DFT results

yttrium niobium oxide YNbO4 [P2/c], starting from a monoclinic Pc cell; MACE-MPA-0 (machine-learned potential); ΔE relative to P2/c 0.00 meV per atom